DFT results

Crystal	Space group	Case	Method	Remark	Result
hexagonal Al4ZnAg	P63/mmc, No. 194	-	DFT-r2SCAN	-	E_form 0.0 eV atom⁻¹
SrLaC4	Imma	-	r²SCAN, from the optical spectrum	-	plasma frequency ωp of the free electrons 3.93 eV
rhombohedral Sr6ScGaB6O18	R-3, No. 148	-	DFT-r2SCAN	-	average volume per atom 12 A^3/atom
orthorhombic AlCa3Sb3	Pnma, No. 62	-	DFT-r2SCAN	-	average volume per atom 30 A^3/atom
C14 Os2Hf	-	-	DFT-r2SCAN	-	vF 2.51 10⁵ m/s
Ba2Pt2Au	Cmce	-	DFT-r2SCAN	-	crystallographic density Dx 10.92 g/cc; E_coh 4.58 eV atom⁻¹; DOS(EF) 0.531 per eV per atom
TiNb4MoAl2	P-4m2	-	DFT-r2SCAN	-	average volume per atom 17 A^3/atom
tetragonal ScAsSe	P4/nmm, No. 129	-	DFT-PBEsol	-	crystallographic density Dx 5.83 g/cc; signed distance to the hull of all other phases (positive above) -24 meV per atom; DOS(EF) 0.21 per eV per atom
monoclinic copper(II) oxide (CuO)	C2/c, No. 15	temperature: 300	r²SCAN+U	without scattering by spins	lattice thermal conductivity along the most conductive direction at 300 K (BTE, r2SCAN+U) 73.54 W/(m K); average lattice thermal conductivity of the isotopically pure crystal at 300 K (BTE, r2SCAN+U) 56.88 W/(m K); BTE-calculated LTC along the a axis at 300 K using r2SCAN+U 72.17 W/(m K); b-axis κL at 300 K from the phonon BTE with r2SCAN+U 53.56 W/(m K); phonon thermal conductivity in the c direction at 300 K from the BTE with r2SCAN+U force constants 40.74 W/(m K)
orthorhombic BaZnO4	F222, No. 22	-	DFT-HSE06	-	εs 16
ScMgPt2	P4/mmm	-	r²SCAN+rVV10	-	modulus of rigidity (G) 51 GPa; modulus of elasticity in tension 137 GPa
Au3TaTe4	P-43m	temperature: 300	r²SCAN+rVV10	-	largest principal value of the r2SCAN BTE lattice thermal conductivity tensor at 300 K 1.81 W/(m K); directionally averaged lattice thermal conductivity κl at 300 K for a monoisotopic composition (Peierls–Boltzmann equation, r2SCAN) 1.82 W/(m K); Γ_4ph/Γ_total of heat-carrying phonons at 300 K (r2SCAN, BTE) 22.0 %; phonon mean free path at which the normalized cumulative κL reaches 0.5 (BTE with r2SCAN, T = 300 K) 88.6 nm; r2SCAN-BTE κl ∥ a at 300 K 1.81 W/(m K); r2SCAN lattice thermal conductivity κL in the b direction at 300 K from the phonon Boltzmann equation 1.81 W/(m K)
orthorhombic lanthanum gadolinium oxide (LaGdO3)	Pnma, No. 62	-	DFT-r2SCAN	-	average volume per atom 16 A^3/atom
Mg16Cr3S19	I4/mmm	-	DFT-HSE06	-	calculated bandgap energy 0.0 eV
orthorhombic TiGa2O5	Cmcm, No. 63	-	DFT-HSE06	-	calculated lowest direct bandgap 4.78 eV; calculated electronic band gap Eg with SOC included 4.68 eV; crystallographic density Dx 5.02 g/cc; signed distance to the hull of all other phases (positive above) 40 meV per atom
tetragonal ordered PtHg0.25Zn0.75	P4/mmm, No. 123	-	DFT-r2SCAN	-	crystallographic density Dx 16.27 g/cc; signed distance to the hull of all other phases (positive above) 30 meV per atom; E_coh 3.91 eV atom⁻¹; DOS(EF) 0.23 per eV per atom
orthorhombic Ir2CoVTaMgSb3	Pna21, No. 33	-	DFT-r2SCAN	-	modulus of rigidity (G) 45 GPa; modulus of elasticity in tension 121 GPa
hexagonal Zr2Sc4Si3B3Se3	P-62m, No. 189	spin-orbit: if heavy	DFT-r2SCAN	-	lowest principal value of ρe-ph at 300 K from r2SCAN with any correction for spin-orbit interaction 15.04 μΩ-cm; r2SCAN electrical resistivity anisotropy ratio (max/min, including any SOC correction) 3.37; phonon-limited electrical resistivity at 77 K from the Ziman formula 1.48 μΩ-cm; (1/ρ)(dρ/dT) of the phonon-limited resistivity at 300 K in r2SCAN with any SOC correction 0.437 % per K; Drude momentum relaxation time of electrons at 300 K in r2SCAN, with any spin-orbit coupling correction included 34.0 fs; plasma energy ħω_p calculated with r2SCAN, including any SOC shift 2.71 eV
monoclinic ZnAgSiTe3	P21/c, No. 14	-	TASK	-	calculated Eg^dir − Eg (TASK) 0.02 eV
orthorhombic NaK2TeSe2Cl(100) slab	Amm2, No. 38	-	r²SCAN+rVV10	-	surface energy 0.3 J m-2
hexagonal vanadium(II) oxide (VO)	P63/mmc, No. 194	(20-21) facet	DFT-r2SCAN	-	surface energy 1.9 J m-2
orthorhombic ZnCd2Se3	Imm2, No. 44	-	r²SCAN+rVV10	-	largest principal value of the r2SCAN BTE lattice thermal conductivity tensor at 300 K 5.53 W/(m K)
tetragonal ZnCdGeSiAs4	I-4, No. 82	-	DFT-r2SCAN	-	modulus of rigidity (G) 39 GPa; modulus of elasticity in tension 98 GPa
monoclinic AgNaSiS3	Cc, No. 9	-	revTPSS	-	magnetic moment 0.0 μB/atom